GGA-PBEsol predicts that UCdO4 in Cmmm (+1.6% uniaxial strain along [001]) (remark: without LO-TO splitting) has a highest zone-center phonon of 707 cm⁻¹.
vdW-DF-C09 gives orthorhombic Pt2Ag5Au5 intermetallic in Pmmm (uniaxially strained by +2% along [010], zero transverse strain) a density of states within about 0.4 eV of the Fermi level of 0.379 states/eV per atom.
HSE06+BSE gives rhombohedral CaInI3 (calcium indium iodide) in R3m a binding energy of the lowest direct exciton of 0.582 eV, an energy of the lowest bright exciton of 3.770 eV and a refractive index at 589 nm with excitons of 2.331.
rMS-RPBEl gives tetragonal Mn4Fe2PtNi3 intermetallic in P4mm a density of states within about 0.2 eV of the Fermi level of 0.831 states/eV per atom, a spin polarisation near the Fermi level of 18.98 % and a largest spin moment on one atom of 3.484 μB.
PBEsol+SOC gives UCr2 in Fd-3m a density of states within about 0.2 eV of the Fermi level of 1.696 states/eV per atom.
r²SCAN predicts that tetragonal TiMoRu2 intermetallic in P4/mmm has a lattice constant a of 2.982 Å, a lattice constant c of 6.548 Å, a density of 9.869 g/cm³, a mean distance to the nearest neighbour of 2.636 Å, a shortest distance from Ti to its first shell of neighbours of 2.602 Å and a longest distance from Ti to its first shell of neighbours of 2.602 Å.
GGA-PBEsol gives orthorhombic NbV3Mo2Si2 (niobium vanadium molybdenum silicide) in Pmm2 ([010] axis strained uniaxially by +1.5%) a density of states within about 0.2 eV of the Fermi level of 0.683 states/eV per atom, an energy relative to the unstrained cell of 3.515 meV/atom and a uniaxial stress, positive in tension of 5.235 GPa.
r²SCAN gives monoclinic In4SbTe3S in Cm a volume of 29 Å³ per atom.
MACE-MPA-0 (machine-learned potential) predicts that monoclinic CaMgAg2Au3 intermetallic in C2 has a shear modulus (Hill average) of 24.20 GPa, a Young's modulus (Hill average) of 65.45 GPa, a Poisson's ratio (Hill average) of 0.352, a longitudinal speed of sound in a polycrystal of 3.218 km/s, a transverse speed of sound in a polycrystal of 1.537 km/s and an elastic Debye temperature of 189.1 K.
r²SCAN gives orthorhombic AuNi4In intermetallic in Cmmm a density of 11.59 g/cm³, a mean distance to the nearest neighbour of 2.490 Å, a lattice constant a of 3.983 Å, a lattice constant b of 9.895 Å, a lattice constant c of 3.974 Å and a mean distance from the Ni site to its 12 nearest neighbours of 2.633 Å.
r²SCAN gives orthorhombic AuCu2GaTe4 (gold copper gallium telluride) in Amm2 a density of 6.877 g/cm³ and a mean distance to the nearest neighbour of 2.563 Å.
r²SCAN predicts that tetragonal LaAgBiF (lanthanum silver bismuth fluoride) in P4/nmm (remark: doubtful) has a lattice constant c of 9.358 Å.
r²SCAN predicts that monoclinic ZrPtNi3Pd intermetallic in Cm (ordering with Cm symmetry, 42% of pairs unlike) has a density of 11.60 g/cm³, a mean distance to the nearest neighbour of 2.512 Å, a lattice constant a of 8.442 Å, a lattice constant b of 4.808 Å, a lattice constant c of 8.451 Å and a β of the conventional cell of 108.3 °.
r²SCAN predicts that Cs2Sr2PAs in P4mm has a computed band gap of 1.5 eV.
rSCAN gives cubic Rh2CuGe (rhodium copper germanide) in Fm-3m a density of states within about 0.2 eV of the Fermi level of 0.369 states/eV per atom and a mean Fermi velocity of 5.483 10⁵ m/s.
M08-SO gives NICl6 in P-421m a computed smallest direct gap of 5.490 eV.